Relaxed structures from a DFT study of interstitial H in amorphous Al-Sn-Zn oxide (Al:Sn:Zn = 1:2:4)

They can include metastable forms and reference structures, such as a clean host or a free molecule. Learned potentials proposed many of the starting structures, and made any amorphous part.

A periodic cell (Al10HO95Sn20Zn40, charge +1), relaxed in r2SCAN:
166
Lattice="12.7325 0 0 0 12.7325 0 0 0 12.7325" pbc="T T T"
O 9.051 6.972 0.038
Sn 5.873 8.419 0.143
Sn 9.086 8.956 0.121
Zn 5.126 0.688 0.249
O 8.024 4.268 0.194
O 11.699 11.479 0.256
Zn 1.157 5.267 0.419
O 7.951 1.336 0.633
O 12.03 6.82 0.689
Zn 0.769 10.829 0.736
O 5.191 2.598 0.84
O 10.553 1.868 0.943
O 4.275 9.194 1.084
Zn 2.485 1.401 1.227
O 0.515 1.567 1.175
O 6.188 6.815 1.179
O 7.394 9.367 1.214
Zn 7.015 3.066 1.342
Zn 7.864 5.876 1.253
O 0.621 8.898 1.392
Sn 12.001 3.245 1.596
Zn 4.783 5.604 1.577
Zn 2.677 8.117 1.581
O 8.708 11.699 1.567
O 3.912 0.074 1.67
O 10.476 4.571 1.671
O 10.26 9.142 1.789
Zn 10.614 11.029 1.877
Zn 4.199 10.851 1.995
Sn 9.182 0.913 2.217
O 0.65 4.642 2.191
O 2.956 3.034 2.308
O 1.284 11.702 2.289
Sn 11.875 8.053 2.441
Al 7.516 10.669 2.41
O 3.204 6.196 2.525
O 6.011 4.48 2.691
O 5.996 11.339 2.738
Zn 0.086 0.502 2.898
O 8.34 2.708 2.901
Zn 4.762 2.932 2.901
O 10.892 12.606 2.888
O 8.215 6.193 3.282
O 11.819 2.322 3.353
Sn 2.243 4.511 3.444
Zn 10.014 5.229 3.368
O 2.503 9.024 3.364
Zn 4.907 0.024 3.461
O 10.783 7.049 3.67
Zn 9.014 7.965 3.817
O 8.313 9.877 3.789
O 12.316 9.482 3.919
Al 6.845 5.325 4.001
Sn 1.372 10.627 3.988
O 8.595 0.377 4.139
O 5.618 1.638 4.099
O 3.612 11.365 4.12
Zn 2.975 7.347 4.241
Sn 7.494 2.043 4.577
O 1.62 6.027 4.636
O 0.27 12.234 4.689
Zn 10.607 0.045 4.817
O 1.366 3.097 4.842
O 3.867 3.942 4.8
O 10.415 4.379 5.032
O 5.765 6.289 4.959
Sn 12.07 3.23 5.057
O 7.169 4.017 5.249
Zn 11.257 9.597 5.51
Sn 4.023 10.106 5.59
O 9.472 8.604 5.724
Sn 8.237 10.389 5.705
O 3.847 8.127 5.806
O 6.179 9.503 5.839
O 11.489 1.526 5.939
O 1.989 10.258 5.929
O 10.057 11.334 6.046
Zn 5.318 4.448 6.135
Sn 2.979 2.759 6.165
Zn 0.508 0.309 6.389
Zn 1.288 5.633 6.402
O 8.131 1.815 6.453
Sn 5.642 7.492 6.538
O 2.361 0.945 6.64
O 12.477 4.381 6.679
O 7.153 11.793 6.711
Zn 10.69 5.206 6.789
O 4.795 2.652 7.097
Zn 8.077 3.748 7.057
O 7.511 6.708 7.219
O 11.871 10.015 7.271
O 4.537 11.079 7.251
Zn 10.296 1.935 7.372
O 2.313 4.258 7.399
Zn 0.948 9.625 7.362
Al 7.923 0.411 7.512
O 4.932 5.817 7.588
O 0.787 7.128 7.627
H 12.528 7.11 7.625
Sn 9.048 7.898 7.61
O 8.059 9.652 7.663
Al 6.212 10.335 7.671
O 9.857 3.747 7.846
O 10.759 6.846 7.777
Al 10.85 11.489 7.819
Zn 3.491 12.581 7.772
O 12.221 12.703 8.028
O 9.606 0.281 8.106
Zn 0.608 3.553 8.181
O 5.516 8.675 8.186
O 6.855 3.868 8.486
Zn 3.559 4.966 8.737
Zn 6.537 5.766 8.749
O 7.219 1.028 8.981
Sn 5.653 2.366 9.023
O 1.948 9.153 8.999
O 4.628 0.549 9.325
O 1.236 2.058 9.255
Al 1.485 7.452 9.252
O 10.15 10.703 9.266
O 2.067 12.378 9.259
O 6.491 10.85 9.394
Al 0.365 0.349 9.528
O 12.272 4.192 9.643
O 9.108 8.011 9.646
O 3.874 3.333 9.748
Zn 10.307 4.174 9.746
O 2.773 6.422 9.842
Zn 11.007 7.167 9.804
Zn 8.273 9.993 9.822
Zn 4.813 9.007 9.871
Zn 8.998 1.098 9.969
Zn 2.946 1.411 10.05
O 0.113 7.423 10.335
Sn 2.01 10.678 10.298
O 0.037 11.431 10.346
Al 5.4 11.915 10.285
O 7.156 5.838 10.489
O 4.019 10.733 10.474
O 9.135 2.917 10.636
O 10.005 5.809 10.787
O 12.505 1.243 11.023
O 5.989 2.756 11.007
Sn 0.483 3.108 11.016
Zn 7.447 4.019 11.019
Al 8.43 6.893 10.968
Sn 10.881 11.041 11.097
O 9.905 0.131 11.349
O 4.564 7.886 11.381
Al 3.41 6.561 11.517
O 7.385 8.414 11.491
O 11.1 9.037 11.75
O 8.92 10.556 11.701
O 6.144 12.308 11.815
Sn 4.185 3.325 11.883
O 2.067 3.968 11.863
O 3.312 1.467 11.97
O 1.511 9.778 11.971
Sn 0.213 8.162 12.21
O 4.3 5.271 12.341
Zn 8.067 12.343 12.338
O 12.165 4.055 12.45
Zn 9.243 2.724 12.545
O 2.01 6.999 12.575
Zn 11.743 0.675 12.68
Zn 10.622 5.568 12.711

A periodic cell (Al10HO95Sn20Zn40, charge +1), relaxed in HSE06:
166
Lattice="12.7325 0 0 0 12.7325 0 0 0 12.7325" pbc="T T T"
O 9.06 6.981 0.039
Sn 5.885 8.401 0.145
Sn 9.082 8.956 0.114
Zn 5.109 0.702 0.231
O 8.028 4.263 0.207
O 11.694 11.493 0.242
Zn 1.181 5.256 0.417
O 7.954 1.331 0.639
O 12.03 6.85 0.693
Zn 0.757 10.838 0.73
O 5.179 2.621 0.827
O 10.552 1.87 0.96
O 4.295 9.183 1.067
Zn 2.493 1.411 1.236
O 0.515 1.567 1.179
O 6.189 6.804 1.175
O 7.401 9.361 1.211
Zn 7.008 3.062 1.34
Zn 7.872 5.877 1.258
O 0.6 8.914 1.375
Sn 12.012 3.241 1.602
Zn 4.785 5.595 1.579
Zn 2.679 8.122 1.564
O 8.697 11.704 1.573
O 3.923 0.066 1.664
O 10.502 4.569 1.676
O 10.256 9.168 1.763
Zn 10.605 11.057 1.853
Zn 4.228 10.842 1.978
Sn 9.175 0.916 2.215
O 0.671 4.625 2.184
O 2.955 3.021 2.346
O 1.283 11.692 2.291
Sn 11.857 8.092 2.421
Al 7.525 10.655 2.416
O 3.203 6.172 2.528
O 6.012 4.476 2.702
O 6.007 11.323 2.737
Zn 0.084 0.492 2.912
O 8.33 2.692 2.902
Zn 4.763 2.935 2.919
O 10.877 12.62 2.894
O 8.219 6.178 3.292
O 2.475 9.009 3.339
O 11.854 2.334 3.357
Zn 10.041 5.248 3.366
Zn 4.911 0.003 3.455
Sn 2.242 4.507 3.451
O 10.78 7.082 3.644
Zn 9.001 7.954 3.84
O 8.305 9.871 3.808
O 12.317 9.485 3.91
Al 6.855 5.307 4.01
Sn 1.378 10.614 3.976
O 8.583 0.385 4.123
O 5.624 1.621 4.091
O 3.627 11.327 4.116
Zn 2.957 7.348 4.229
Sn 7.484 2.035 4.567
O 1.628 6.013 4.643
O 0.305 12.215 4.689
Zn 10.553 0.059 4.816
O 3.86 3.938 4.816
O 1.367 3.117 4.861
O 10.462 4.397 5.024
O 5.801 6.276 4.987
Sn 12.079 3.226 5.061
O 7.173 3.993 5.247
Zn 11.251 9.618 5.503
Sn 4.029 10.097 5.593
O 9.466 8.608 5.743
Sn 8.232 10.373 5.721
O 3.881 8.128 5.768
O 6.188 9.497 5.847
O 11.484 1.525 5.921
O 2.001 10.22 5.904
O 10.037 11.335 6.048
Zn 5.32 4.453 6.143
Sn 2.974 2.772 6.176
Zn 0.507 0.306 6.382
O 8.128 1.79 6.43
Zn 1.273 5.623 6.405
Sn 5.647 7.493 6.542
O 2.359 0.967 6.643
O 12.48 4.355 6.693
O 7.157 11.779 6.713
Zn 10.702 5.19 6.804
O 4.777 2.652 7.109
Zn 8.075 3.7 7.064
O 7.51 6.733 7.23
O 4.537 11.086 7.23
Zn 0.952 9.622 7.346
O 11.884 10.049 7.254
Zn 10.313 1.919 7.372
O 2.313 4.26 7.407
Al 7.918 0.403 7.506
O 4.936 5.832 7.593
O 0.781 7.122 7.641
H 12.526 7.108 7.641
Sn 9.047 7.9 7.62
O 8.057 9.643 7.674
Al 6.204 10.329 7.667
O 9.857 3.73 7.847
O 10.747 6.848 7.777
Al 10.853 11.496 7.82
Zn 3.493 12.591 7.767
O 12.21 12.729 8.032
O 9.595 0.282 8.109
Zn 0.621 3.558 8.205
O 5.491 8.682 8.173
O 6.83 3.865 8.461
Zn 3.56 4.981 8.737
Zn 6.557 5.763 8.741
O 7.206 1.04 8.96
Sn 5.644 2.371 9.02
O 1.925 9.16 9.001
O 4.624 0.556 9.321
O 1.239 2.057 9.28
Al 1.477 7.46 9.263
O 10.161 10.709 9.266
O 2.058 12.375 9.259
O 6.475 10.843 9.392
Al 0.362 0.355 9.534
O 9.109 8.01 9.647
O 3.879 3.342 9.748
O 12.271 4.173 9.662
Zn 10.305 4.166 9.756
O 2.77 6.439 9.847
Zn 11.005 7.167 9.804
Zn 8.281 10.001 9.812
Zn 4.815 9.02 9.875
Zn 8.986 1.101 9.965
Zn 2.947 1.411 10.055
O 0.111 7.429 10.345
Sn 1.996 10.681 10.289
O 0.031 11.443 10.348
Al 5.388 11.916 10.276
O 7.18 5.835 10.482
O 4 10.742 10.462
O 9.132 2.914 10.645
O 10.014 5.812 10.793
O 12.495 1.251 11.024
O 5.98 2.773 10.993
Sn 0.48 3.102 11.028
Zn 7.448 4.022 11.038
Al 8.443 6.89 10.973
Sn 10.878 11.048 11.095
O 9.884 0.117 11.341
O 4.58 7.884 11.381
Al 3.409 6.575 11.518
O 7.389 8.402 11.506
O 11.109 9.055 11.748
O 8.925 10.543 11.696
O 6.133 12.317 11.797
Sn 4.185 3.334 11.869
O 2.063 3.953 11.854
O 3.317 1.485 11.97
O 1.498 9.786 11.954
Sn 0.208 8.176 12.209
O 4.281 5.271 12.333
Zn 8.056 12.334 12.344
O 12.177 4.043 12.461
Zn 9.242 2.718 12.554
O 2.008 7.009 12.574
Zn 11.747 0.688 12.688
Zn 10.644 5.58 12.723

A periodic cell (Al10HO95Sn20Zn40, charge -1), relaxed in r2SCAN:
166
Lattice="12.7325 0 0 0 12.7325 0 0 0 12.7325" pbc="T T T"
O 9.108 6.949 0.021
Sn 5.947 8.37 0.021
Zn 5.238 0.839 0.216
O 8.046 4.25 0.218
Sn 9.188 8.938 0.16
O 11.636 11.515 0.266
Zn 1.165 5.463 0.539
O 12.211 6.671 0.48
O 7.889 1.3 0.661
Zn 0.702 10.905 0.748
O 5.182 2.688 0.835
O 4.36 9.242 0.912
O 10.495 1.831 1.003
O 6.214 6.78 1.099
Zn 2.448 1.378 1.198
O 0.477 1.548 1.16
O 7.435 9.307 1.201
Zn 7.927 5.883 1.261
O 0.483 9.017 1.304
Zn 7.029 3.087 1.39
Zn 2.603 8.429 1.423
Zn 4.428 11 1.466
O 3.959 0.101 1.571
Sn 11.97 3.234 1.599
Zn 4.814 5.604 1.598
O 8.732 11.651 1.576
O 10.509 4.627 1.715
O 10.334 9.054 1.849
Zn 10.667 10.942 1.96
Sn 9.155 0.852 2.235
O 0.692 4.531 2.178
O 1.312 11.759 2.287
O 2.949 2.864 2.402
Al 7.513 10.63 2.381
O 3.22 6.021 2.541
O 5.989 11.334 2.623
O 6.024 4.443 2.717
Sn 12.09 7.967 2.657
Zn 0.079 0.516 2.922
O 8.334 2.651 2.926
Zn 4.77 2.89 2.938
O 10.887 12.563 2.926
H 0.644 6.921 3.042
O 8.19 6.189 3.27
O 2.491 9.044 3.271
O 11.82 2.308 3.359
Zn 10.042 5.306 3.404
Zn 4.814 12.647 3.442
Sn 2.269 4.412 3.468
O 10.692 7.12 3.761
Zn 9.017 8.039 3.756
O 8.257 9.891 3.807
O 5.625 1.527 4.049
Al 6.864 5.288 4.019
O 12.33 9.59 3.963
Sn 1.434 10.685 3.998
Zn 2.904 7.326 4.106
O 8.573 0.321 4.16
O 3.544 11.444 4.29
Sn 7.465 1.988 4.588
O 1.75 5.901 4.717
O 0.338 12.28 4.701
Zn 10.576 0.05 4.84
O 3.91 3.835 4.818
O 1.367 3.018 4.868
O 10.408 4.34 5.022
O 5.777 6.232 4.987
Sn 12.079 3.217 5.064
O 7.175 3.97 5.262
Zn 11.257 9.645 5.547
O 3.86 8.104 5.684
Sn 3.99 10.091 5.651
Sn 8.215 10.396 5.735
O 9.454 8.669 5.757
O 11.475 1.512 5.93
O 6.155 9.514 5.858
O 1.955 10.158 5.937
O 10.045 11.349 6.088
Sn 2.96 2.75 6.209
Zn 5.318 4.434 6.152
Zn 0.506 0.29 6.422
O 8.099 1.776 6.459
Zn 1.248 5.765 6.488
Sn 5.602 7.484 6.526
O 2.347 0.945 6.712
O 12.484 4.393 6.664
O 7.123 11.795 6.727
Zn 10.682 5.183 6.756
O 4.786 2.629 7.137
Zn 8.096 3.683 7.078
O 7.458 6.735 7.222
Zn 0.906 9.192 7.209
O 11.955 10.078 7.282
O 4.512 11.064 7.314
Zn 10.375 1.873 7.44
O 2.307 4.259 7.409
Al 7.902 0.397 7.54
O 4.919 5.812 7.603
O 1.066 7.273 7.591
Sn 9.012 7.9 7.61
O 10.64 6.775 7.734
O 8.007 9.646 7.697
Al 6.194 10.315 7.717
Al 10.871 11.475 7.847
Zn 3.491 12.583 7.809
O 9.884 3.684 7.853
O 12.167 0.056 8.054
O 9.575 0.269 8.144
Zn 0.605 3.615 8.196
O 5.44 8.668 8.184
O 6.845 3.877 8.48
Zn 3.529 4.993 8.738
Zn 6.535 5.78 8.761
O 7.195 1.046 8.995
Sn 5.636 2.384 9.043
O 2.204 9.136 9.108
Al 1.558 7.467 9.232
O 1.207 2.111 9.286
O 10.134 10.702 9.276
O 2.033 12.433 9.282
O 4.614 0.567 9.366
O 6.498 10.887 9.408
Al 0.336 0.394 9.547
Zn 11.122 7.047 9.638
O 9.165 8.022 9.624
Zn 10.3 4.151 9.748
O 12.277 4.262 9.656
Zn 4.429 9.005 9.73
O 3.843 3.361 9.772
O 2.766 6.383 9.904
Zn 8.236 9.935 9.874
Zn 8.961 1.11 9.974
Zn 2.92 1.444 10.052
O 0.144 7.545 10.274
Sn 1.965 10.719 10.287
O 12.725 11.456 10.332
Al 5.383 11.907 10.305
O 7.223 5.844 10.482
O 3.982 10.79 10.509
O 9.106 2.921 10.649
O 10.058 5.817 10.734
Al 8.525 6.894 10.932
O 12.478 1.264 11.029
O 5.96 2.78 11.025
Sn 0.446 3.151 11.048
Zn 7.433 4.034 11.059
Sn 10.843 11.065 11.105
O 4.629 7.865 11.274
O 9.861 0.153 11.357
O 7.486 8.41 11.449
Al 3.434 6.603 11.539
O 8.912 10.552 11.738
O 11.074 9.072 11.77
O 6.122 12.294 11.847
Sn 4.131 3.379 11.889
O 3.261 1.538 11.974
O 1.969 4.061 11.957
O 1.501 9.863 11.982
Sn 0.185 8.217 12.178
O 4.304 5.298 12.345
O 11.898 3.847 12.397
Zn 8.067 12.315 12.353
Zn 9.249 2.7 12.556
O 2.112 7.157 12.617
Zn 11.71 0.703 12.686
Zn 10.683 5.552 12.676

A periodic cell (Al10HO95Sn20Zn40, charge -1), relaxed in HSE06:
166
Lattice="12.7325 0 0 0 12.7325 0 0 0 12.7325" pbc="T T T"
O 9.123 6.952 0.021
Sn 5.971 8.352 0.029
Zn 5.205 0.866 0.192
O 8.063 4.241 0.234
Sn 9.208 8.931 0.163
O 12.266 6.599 0.327
O 11.627 11.527 0.253
Zn 1.192 5.47 0.515
O 7.892 1.292 0.663
Zn 0.678 10.886 0.746
O 5.168 2.723 0.815
O 4.395 9.243 0.888
O 10.491 1.819 1.036
O 6.219 6.764 1.092
Zn 2.454 1.398 1.209
O 0.478 1.546 1.181
O 7.461 9.288 1.21
Zn 7.941 5.881 1.268
O 0.435 8.996 1.277
Zn 7.023 3.08 1.383
Zn 2.617 8.446 1.389
Zn 4.484 11.008 1.42
O 3.964 0.097 1.556
Sn 11.979 3.234 1.608
Zn 4.819 5.587 1.594
O 8.728 11.651 1.586
O 10.544 4.641 1.729
O 10.346 9.077 1.844
Zn 10.654 10.973 1.94
O 0.718 4.514 2.147
Sn 9.141 0.851 2.235
O 1.301 11.731 2.282
O 2.948 2.855 2.442
Al 7.528 10.612 2.391
O 3.232 5.992 2.552
O 6.01 11.329 2.603
O 6.031 4.436 2.727
Sn 12.087 8.041 2.714
Zn 0.072 0.502 2.947
O 8.315 2.631 2.926
Zn 4.765 2.907 2.961
H 0.561 6.877 2.951
O 10.869 12.572 2.954
O 2.443 9.019 3.234
O 8.198 6.176 3.28
O 11.848 2.328 3.366
Zn 10.078 5.337 3.413
Zn 4.818 12.627 3.422
Sn 2.259 4.414 3.47
O 10.682 7.166 3.771
Zn 8.986 8.027 3.789
O 8.243 9.883 3.835
O 5.609 1.515 4.04
Al 6.88 5.269 4.029
O 12.354 9.606 4.003
Sn 1.475 10.685 3.993
O 8.539 0.323 4.139
Zn 2.899 7.32 4.089
O 3.576 11.387 4.272
Sn 7.435 1.982 4.573
O 1.716 5.909 4.691
O 0.421 12.278 4.699
O 3.899 3.851 4.838
Zn 10.479 0.087 4.852
O 1.363 3.045 4.884
O 10.446 4.36 5.023
O 5.82 6.223 5.008
Sn 12.081 3.215 5.074
O 7.184 3.946 5.26
O 3.899 8.102 5.64
Zn 11.25 9.694 5.572
Sn 4.01 10.077 5.663
O 9.457 8.683 5.796
Sn 8.203 10.375 5.762
O 11.476 1.502 5.903
O 6.165 9.506 5.867
O 1.987 10.128 5.915
O 10.016 11.355 6.099
Sn 2.951 2.777 6.218
Zn 5.342 4.425 6.165
Zn 0.503 0.305 6.41
O 8.047 1.731 6.426
Zn 1.234 5.773 6.469
Sn 5.606 7.478 6.529
O 2.336 0.983 6.729
O 12.493 4.37 6.68
O 7.121 11.772 6.739
Zn 10.692 5.144 6.792
O 4.762 2.629 7.149
Zn 8.14 3.581 7.094
O 7.453 6.762 7.234
Zn 0.921 9.226 7.221
O 11.991 10.171 7.278
O 4.515 11.082 7.296
O 2.308 4.28 7.413
Al 7.891 0.388 7.532
Zn 10.546 1.792 7.547
O 4.932 5.82 7.606
O 1.07 7.288 7.575
Sn 9.006 7.899 7.628
O 10.609 6.756 7.741
O 7.995 9.635 7.719
Al 6.184 10.312 7.718
Zn 3.488 12.6 7.801
O 9.929 3.6 7.865
Al 10.851 11.495 7.865
O 12.116 0.153 8.073
O 9.549 0.256 8.15
Zn 0.63 3.644 8.229
O 5.4 8.681 8.159
O 6.838 3.862 8.433
Zn 3.532 5.021 8.736
Zn 6.568 5.76 8.745
O 7.172 1.047 8.977
Sn 5.628 2.392 9.033
O 2.165 9.169 9.081
Al 1.555 7.491 9.214
O 1.203 2.121 9.316
O 10.137 10.697 9.284
O 2.014 12.434 9.279
O 4.603 0.579 9.364
O 6.464 10.866 9.42
Al 0.333 0.407 9.564
Zn 11.122 7.034 9.639
O 9.164 8.019 9.629
O 12.275 4.251 9.681
O 3.847 3.38 9.767
Zn 10.296 4.13 9.761
Zn 4.467 9.033 9.75
O 2.769 6.421 9.895
Zn 8.23 9.926 9.885
Zn 8.924 1.106 9.977
Zn 2.917 1.453 10.054
O 0.14 7.582 10.242
Sn 1.94 10.723 10.275
O 12.705 11.464 10.313
Al 5.361 11.913 10.3
O 7.239 5.836 10.475
O 3.95 10.805 10.505
O 9.093 2.909 10.658
O 10.05 5.808 10.725
Al 8.533 6.888 10.936
O 12.487 1.258 11.047
O 5.951 2.801 11.002
Sn 0.431 3.143 11.065
Zn 7.438 4.036 11.087
Sn 10.832 11.072 11.107
O 9.835 0.137 11.346
O 4.661 7.871 11.272
Al 3.445 6.631 11.526
O 7.495 8.4 11.462
O 8.915 10.537 11.75
O 11.076 9.085 11.774
O 6.101 12.303 11.838
Sn 4.13 3.396 11.866
O 1.952 4.049 11.947
O 3.269 1.565 11.971
O 1.475 9.867 11.961
Sn 0.179 8.212 12.154
O 4.283 5.305 12.325
O 11.84 3.76 12.394
Zn 8.051 12.304 12.363
Zn 9.267 2.687 12.564
O 2.141 7.189 12.607
Zn 11.723 0.715 12.71
Zn 10.696 5.532 12.665

A periodic cell (Al10HO95Sn20Zn40, charge -1), relaxed in r2SCAN:
166
Lattice="12.7325 0 0 0 12.7325 0 0 0 12.7325" pbc="T T T"
Zn 11.724 0.667 0.004
O 12.319 6.391 0.031
Sn 5.902 8.391 0.009
Sn 9.104 8.938 0.134
Zn 5.214 0.862 0.208
O 8.101 4.235 0.195
O 11.587 11.478 0.302
Zn 1.234 5.439 0.473
O 7.888 1.306 0.644
O 5.187 2.725 0.814
Zn 0.61 10.785 0.82
O 4.327 9.277 0.922
O 10.493 1.793 1.047
O 6.191 6.786 1.063
Zn 2.433 1.388 1.195
O 0.472 1.534 1.207
Zn 7.901 5.877 1.203
O 7.332 9.35 1.176
Zn 2.583 8.48 1.324
O 0.381 8.879 1.308
Zn 7.053 3.081 1.353
Zn 4.823 5.571 1.547
Zn 4.434 11.04 1.452
O 3.942 0.133 1.576
Sn 11.965 3.237 1.604
O 8.699 11.662 1.569
O 10.555 4.678 1.748
O 10.06 9.04 1.887
Zn 10.614 10.865 2.001
O 0.711 4.537 2.13
Sn 9.141 0.835 2.231
O 1.3 11.701 2.286
O 2.95 2.855 2.41
Al 7.485 10.647 2.381
O 3.272 5.972 2.561
O 5.982 11.392 2.613
O 6.056 4.454 2.693
Zn 0.055 0.488 2.936
O 8.332 2.655 2.91
Zn 4.777 2.925 2.906
O 10.872 12.506 2.963
Sn 0.071 7.762 3.085
O 8.217 6.22 3.193
O 2.237 8.86 3.245
O 11.796 2.322 3.369
Zn 9.998 5.273 3.427
Zn 9.083 8.146 3.404
Zn 4.795 12.674 3.434
Sn 2.252 4.402 3.459
O 8.22 9.91 3.821
O 5.586 1.556 4.046
Al 6.893 5.324 3.984
O 10.662 7.119 4.001
Sn 1.477 10.715 4.034
Zn 3.089 7.242 4.091
O 12.428 9.581 4.099
O 8.541 0.337 4.15
O 3.587 11.305 4.178
Sn 7.434 2.014 4.562
O 1.698 5.945 4.659
O 0.431 12.329 4.707
Zn 10.482 0.116 4.849
O 3.896 3.874 4.823
O 1.358 3.035 4.869
O 5.799 6.269 4.944
H 10.637 7.22 4.963
Sn 12.066 3.216 5.076
O 10.396 4.349 5.057
O 7.197 4.003 5.238
O 3.887 8.101 5.647
Zn 11.297 9.803 5.604
Sn 4.042 10.089 5.674
Sn 8.232 10.374 5.749
O 9.558 8.73 5.834
O 11.47 1.503 5.919
O 6.157 9.514 5.853
O 2.025 10.197 5.965
Zn 5.356 4.425 6.13
O 10.037 11.391 6.108
Sn 2.958 2.77 6.206
Zn 0.483 0.32 6.437
O 8.015 1.76 6.429
Zn 1.257 5.791 6.457
Sn 5.63 7.485 6.516
O 2.329 0.974 6.737
O 12.499 4.395 6.672
O 7.128 11.775 6.725
Zn 10.677 5.106 6.842
O 4.785 2.637 7.118
Zn 8.155 3.605 7.079
O 7.476 6.749 7.214
Zn 0.939 9.261 7.229
O 12.055 10.27 7.311
O 4.534 11.111 7.304
O 2.31 4.293 7.396
Al 7.884 0.401 7.517
O 1.088 7.322 7.543
Zn 10.599 1.777 7.611
O 4.941 5.81 7.572
Sn 9.031 7.909 7.628
O 10.644 6.751 7.729
O 7.981 9.633 7.707
Al 6.197 10.329 7.722
Zn 3.459 12.585 7.823
O 9.936 3.569 7.877
Al 10.84 11.527 7.889
O 12.089 0.209 8.109
O 9.536 0.252 8.15
Zn 0.636 3.648 8.221
O 5.401 8.689 8.153
O 6.863 3.863 8.436
Zn 3.543 5.022 8.72
Zn 6.562 5.757 8.731
O 7.166 1.029 8.98
Sn 5.631 2.387 9.019
O 2.228 9.164 9.101
Al 1.549 7.502 9.2
O 1.189 2.123 9.313
O 10.123 10.687 9.282
O 2.002 12.419 9.285
O 4.59 0.578 9.365
O 6.463 10.883 9.421
Al 0.332 0.397 9.59
O 9.15 8.022 9.629
O 3.841 3.377 9.745
O 12.269 4.27 9.667
Zn 11.136 6.983 9.652
Zn 4.397 9.042 9.702
Zn 10.291 4.103 9.764
O 2.744 6.399 9.879
Zn 8.212 9.937 9.872
Zn 8.908 1.068 9.982
Zn 2.903 1.45 10.052
O 0.113 7.669 10.185
Sn 1.928 10.711 10.324
O 12.689 11.443 10.319
Al 5.354 11.918 10.311
O 7.184 5.832 10.476
O 3.948 10.81 10.532
O 9.077 2.882 10.633
O 10.001 5.781 10.68
Al 8.498 6.879 10.911
O 5.957 2.784 10.999
O 12.535 1.218 11.096
Sn 0.4 3.138 11.068
Zn 7.443 4.023 11.056
Sn 10.815 11.048 11.125
O 4.614 7.899 11.247
O 9.868 0.154 11.355
O 7.458 8.402 11.446
Al 3.436 6.623 11.505
O 8.862 10.567 11.718
O 11.013 9.061 11.806
Sn 4.131 3.379 11.855
O 6.095 12.306 11.851
O 3.28 1.533 11.967
O 1.95 4.006 11.956
O 1.444 9.827 12.006
Sn 0.114 8.162 12.165
O 4.289 5.299 12.3
O 11.727 3.669 12.364
Zn 8.039 12.315 12.359
Zn 9.311 2.661 12.527
O 2.156 7.162 12.611
Zn 10.629 5.507 12.651
O 9.092 6.935 12.715
